Simulation summary

Within PET-OMat-S (machine-learned potential), Ta5NbC6 [#164] is found to have a lowest optical phonon at the zone centre (negative if imaginary) of 70.60 cm⁻¹.

Within GFN1-xTB (tight binding), Ga4P3Sb [#38] (lattice parameters set to In4P3Sb values) is found to have a lowest optical phonon at the zone centre (negative if imaginary) of 53.80 cm⁻¹.